Simulation summary

We ran DFT-r2SCAN on MgSnAs2O8 in C2/m, #12 and found that its electron effective mass m* is 0.38 m_e.